| Formula | Case | Functional | Remark | Result |
|---|---|---|---|---|
| unsupported (011) nanosheet comprising 8 cationic layers of m-Hf₀.₅Zr₀.₅O₂ (P21/c) | Hf and Zr in alternate planes, with 1 × (O added as a peroxide) on each face per 38 Å² cell | one-shot HSE06 on r²SCAN+rVV10 orbitals and geometries | not checked against measurements; the k-mesh can miss a band edge | E_vac − E_VBM at the surface with the higher E_vac 7.94 eV; surface ionization potential on the side where the vacuum level lies lower 7.80 eV; electron affinity (E_vac − EC), higher-E_vac face 2.78 eV; electron affinity Eea of the termination with the lower vacuum energy 2.63 eV; computed E_gap (counting any surface states) 5.2 eV |
| free-standing Hf₀.₅Zr₀.₅O₂ slab (parent phase: polar orthorhombic Pca21, orientation: (001), cation layers: 6) | polar axis c, Hf and Zr in alternate planes, 1×2 cell, with 2 × (OH⁻ added on the positive face and H⁺ added on the negative face), doped with 1 Ca for Hf and 1 O vacancy per 53 Å² cell, dopants in the outermost cation layer at the polarization's negative face | one-shot HSE06 on r²SCAN+rVV10 orbitals and geometries | not checked against measurements; sensitive to the arrangement of H; the k-mesh can miss a band edge | IE (positive polar face) 7.45 eV; ionization energy of the negative polar surface 7.30 eV; electron affinity (EA) on the face with positive polarisation charge 2.20 eV; electron affinity (EA) on the face with negative polarisation charge 2.05 eV; computed E_gap (counting any surface states) 5.2 eV |